Computed values

1. rhombohedral Rb2KAu3Bi2 [R-3m, no. 166], at 2 GPa: HSE06 lowest optical phonon frequency at Γ (imaginary shown as negative) 31.97 cm-1